Crystal  Space group  Case  Method  Remark  Result
Li15Au4  I-43d  197Au Mössbauer spectrum  DFT-r2SCAN  -  quadrupole splitting ΔEQ of Au -0.27 mm/s; gold electric field gradient (Vzz) -2.56 ×10²¹ V/m²; ηQ(Au) 0.00
Li3NbO4  P2/c, monoclinic  Nb-on-Li antisite, site 2e at 0 0.09 0.25  r²SCAN with HSE06 band edges  further charges may be stable  charge-state transition level (4+/2+) referenced to the VBM 3.50 eV; charge-state transition level (4+/2+) under the CBM 1.98 eV; charge-state transition level (2+/1+) referenced to the VBM 3.93 eV; charge-state transition level (2+/1+) under the CBM 1.55 eV; charge-state transition level (1+/0) referenced to the VBM 4.17 eV; charge-state transition level (1+/0) under the CBM 1.31 eV
RbPtOsO6  Imma, orthorhombic  -  DFT-r2SCAN  -  magnitude of the Os quadrupole coupling constant 345 MHz; highest nuclear quadrupole resonance frequency of osmium 184 MHz
SnIrO4  Cmmm, orthorhombic  -  DFT-r2SCAN  -  iridium electric field gradient (Vzz) -15.1 ×10²¹ V/m²; ηQ(Ir) 0.13; magnitude of the Ir quadrupole coupling constant 298 MHz; highest nuclear quadrupole resonance frequency of iridium 149 MHz